Compound, Symmetry, Method, Hole effective mass (harmonic mean over directions) [m_0]
hafnium zirconium tin sulfide (Hf2Zr2SnS10), No. 164, r2SCAN+rVV10, 0.710